First-principles data

Sn$_{2}$Cu$_{2}$Ca in C2/m by r²SCAN => mean Cu–neighbor distance (6 nearest neighbors) 2.591 Å